Computed values

Within r2SCAN+rVV10, a (110)-oriented surface of ordered Zr0.5Ti0.5O2 (#109) (4.7 Å slab) is found to have a valence band maximum below the vacuum level of 8.04 eV.
Within r2SCAN meta-GGA, Y2IrNi (Fm-3m) is found to have an a-axis length of 6.794 Å, a mass density of 9.081 g/cc, an average distance from each atom to its closest neighbor of 2.942 Å and a shortest nearest-neighbor distance of 2.942 Å.
A neutral Al vacancy (next to 2 P and 2 Sb) in Al5PSb4 (Imm2) (70-atom cell, from the pure elements) was studied in vdW-DF-cx (remark: doubtful: it includes the strain energy of another functional's geometry), where its formation energy E_f equals 2.65 eV.
Within r2SCAN meta-GGA, the neutral fluorine interstitial (F(i)) in RbHgBiBr6 (#149) (cell size N_atoms = 27) is found to have a net magnetic moment of the simulation cell (spin only) of 1 Bohr magnetons and a maximum local spin moment of 0.240 Bohr magnetons.
Within HISS+SOC, the (010) surface of Mg2Cd3STe4 (Cm) (4.5 Å film) is found to have a computed band gap of 3.37 eV.
A (001)-oriented surface of Pt3Cu4 (#139) (12.1 Å slab) was studied in r2SCAN meta-GGA, where its average distance from each atom to its closest neighbor equals 2.538 Å, its slab thickness d between the centres of the outermost atoms equals 10.06 Å and its shortest nearest-neighbor distance equals 2.487 Å.
Within r2SCAN meta-GGA, a neutral Sn-on-Ni antisite in NiSn2 (Fm-3m) (24-atom cell) is found to have an average outward displacement of the defect's nearest neighbors of 0.202 Å and a displacement d_max of the most displaced host atom of 0.202 Å.
Within vdW-DF-C09, ScPt5Pd2 (#139) is found to have a DOS within ~0.4 eV of EF of 0.910 states/eV per atom.